UCe2Li3Se6 (space group C2/m, monoclinic) by r2SCAN → average volume of lithium atoms by Bader partitioning 4.3 Å³, average volume of cerium atoms by Bader partitioning 21.1 Å³, average volume of uranium atoms by Bader partitioning 22.2 Å³, average volume of selenium atoms by Bader partitioning 37.6 Å³
Fe2CeF8 (space group Cm, monoclinic) by r²SCAN+U → average volume of cerium atoms by Bader partitioning 17.3 Å³, average volume of iron atoms by Bader partitioning 8.5 Å³, average volume of fluorine atoms by Bader partitioning 13.8 Å³
Y3Mg4S8 (space group C2/m) by r2SCAN → average volume of yttrium atoms by Bader partitioning 14.3 Å³, average volume of magnesium atoms by Bader partitioning 5.9 Å³, average volume of sulfur atoms by Bader partitioning 30.7 Å³
AgRh<sub>4</sub>Te<sub>8</sub> (space group F-43m, cubic) by r²SCAN+rVV10 → average volume of silver atoms by Bader partitioning 24.4 Å³, average volume of rhodium atoms by Bader partitioning 17.7 Å³, average volume of tellurium atoms by Bader partitioning 30.8 Å³
ZrVPt<sub>6</sub> (space group P4/mmm, tetragonal) by r2SCAN → average volume of zirconium atoms by Bader partitioning 11.3 Å³, average volume of vanadium atoms by Bader partitioning 9.4 Å³, average volume of platinum atoms by Bader partitioning 17.3 Å³
CaAl<sub>2</sub>S<sub>4</sub> (space group Cccm, orthorhombic) by r2SCAN → average volume of calcium atoms by Bader partitioning 14.5 Å³, average volume of aluminum atoms by Bader partitioning 5.0 Å³, average volume of sulfur atoms by Bader partitioning 32.0 Å³
Sc<sub>4</sub>Rh<sub>3</sub>Pd (space group R-3m, rhombohedral) by r2SCAN → average volume of scandium atoms by Bader partitioning 10.3 Å³, average volume of rhodium atoms by Bader partitioning 23.6 Å³, average volume of palladium atoms by Bader partitioning 22.8 Å³
BaMgAl (space group C2/m) by r2SCAN → average volume of barium atoms by Bader partitioning 34.5 Å³, average volume of magnesium atoms by Bader partitioning 26.9 Å³, average volume of aluminum atoms by Bader partitioning 40.7 Å³
FrNaCl<sub>2</sub> (space group P4/nmm, tetragonal) by r²SCAN+rVV10 → average volume of francium atoms by Bader partitioning 44.6 Å³, average volume of sodium atoms by Bader partitioning 9.0 Å³, average volume of chlorine atoms by Bader partitioning 37.4 Å³
BiNi4O8 (space group R-3) by r²SCAN+U → average volume of bismuth atoms by Bader partitioning 14.1 Å³, average volume of nickel atoms by Bader partitioning 7.7 Å³, average volume of oxygen atoms by Bader partitioning 12.9 Å³
MgV<sub>2</sub>O<sub>4</sub> (space group Cm, monoclinic) by r²SCAN+U → average volume of magnesium atoms by Bader partitioning 4.8 Å³, average volume of vanadium atoms by Bader partitioning 8.3 Å³, average volume of oxygen atoms by Bader partitioning 13.3 Å³
CuMnPtO<sub>6</sub> (space group C2/c, monoclinic) by r²SCAN+U → average volume of copper atoms by Bader partitioning 8.8 Å³, average volume of manganese atoms by Bader partitioning 6.5 Å³, average volume of platinum atoms by Bader partitioning 11.5 Å³, average volume of oxygen atoms by Bader partitioning 10.8 Å³
Mn<sub>2</sub>Fe<sub>2</sub>Ni<sub>2</sub>GaAl (space group P-4m2, tetragonal) by r2SCAN → average volume of manganese atoms by Bader partitioning 11.0 Å³, average volume of iron atoms by Bader partitioning 13.5 Å³, average volume of nickel atoms by Bader partitioning 14.0 Å³, average volume of gallium atoms by Bader partitioning 12.6 Å³, average volume of aluminum atoms by Bader partitioning 6.5 Å³
C<sub>10</sub>H<sub>16</sub>BrN<sub>2</sub>S<sub>4</sub>Sb (space group P-1, triclinic) by r²SCAN+rVV10 → average volume of nitrogen atoms by Bader partitioning 10.8 Å³, average volume of hydrogen atoms by Bader partitioning 6.5 Å³, average volume of antimony atoms by Bader partitioning 24.3 Å³, average volume of carbon atoms by Bader partitioning 8.4 Å³, average volume of sulfur atoms by Bader partitioning 28.3 Å³, average volume of bromine atoms by Bader partitioning 38.9 Å³
CsRbCo2Cl6 (space group C2/c) by r²SCAN+U+rVV10 → average volume of cesium atoms by Bader partitioning 39.6 Å³, average volume of rubidium atoms by Bader partitioning 27.5 Å³, average volume of cobalt atoms by Bader partitioning 13.1 Å³, average volume of chlorine atoms by Bader partitioning 34.3 Å³
Pd3Au4Zn2 (space group C2/m) by r2SCAN → average volume of palladium atoms by Bader partitioning 15.7 Å³, average volume of gold atoms by Bader partitioning 19.1 Å³, average volume of zinc atoms by Bader partitioning 11.9 Å³
Y<sub>4</sub>SnPS<sub>2</sub> (space group P2/m, monoclinic) by r2SCAN → average volume of yttrium atoms by Bader partitioning 15.9 Å³, average volume of tin atoms by Bader partitioning 37.7 Å³, average volume of phosphorus atoms by Bader partitioning 31.8 Å³, average volume of sulfur atoms by Bader partitioning 29.3 Å³
C6H4BClF3NO2 (space group C2/c) by r²SCAN+rVV10 → average volume of carbon atoms by Bader partitioning 9.0 Å³, average volume of hydrogen atoms by Bader partitioning 3.9 Å³, average volume of boron atoms by Bader partitioning 1.9 Å³, average volume of oxygen atoms by Bader partitioning 18.9 Å³, average volume of nitrogen atoms by Bader partitioning 15.2 Å³, average volume of chlorine atoms by Bader partitioning 30.8 Å³
PdSb2O4 (space group P4/ncc) by r2SCAN → average volume of palladium atoms by Bader partitioning 14.2 Å³, average volume of antimony atoms by Bader partitioning 21.8 Å³, average volume of oxygen atoms by Bader partitioning 12.9 Å³
Pt<sub>3</sub>Ga<sub>2</sub>Bi (space group Cmcm, orthorhombic) by r2SCAN → average volume of platinum atoms by Bader partitioning 21.6 Å³, average volume of gallium atoms by Bader partitioning 13.1 Å³, average volume of bismuth atoms by Bader partitioning 21.5 Å³
Rb<sub>3</sub>PuO<sub>4</sub>(OH)<sub>2</sub>·H<sub>2</sub>O (space group P2<sub>1</sub>/c, monoclinic) by r²SCAN+U → average volume of rubidium atoms by Bader partitioning 25.7 Å³, average volume of plutonium atoms by Bader partitioning 13.3 Å³, average volume of oxygen atoms by Bader partitioning 17.0 Å³, average volume of hydrogen atoms by Bader partitioning 1.9 Å³
Sc<sub>2</sub>Zn<sub>3</sub> (space group Cmcm, orthorhombic) by r2SCAN → average volume of scandium atoms by Bader partitioning 12.7 Å³, average volume of zinc atoms by Bader partitioning 21.4 Å³
Mn4ZnGeN2 (space group P-6m2) by r2SCAN → average volume of manganese atoms by Bader partitioning 10.4 Å³, average volume of zinc atoms by Bader partitioning 16.9 Å³, average volume of germanium atoms by Bader partitioning 18.2 Å³, average volume of nitrogen atoms by Bader partitioning 10.5 Å³
CoPt<sub>5</sub> (space group C2/m, monoclinic) by r2SCAN → average volume of cobalt atoms by Bader partitioning 10.0 Å³, average volume of platinum atoms by Bader partitioning 15.7 Å³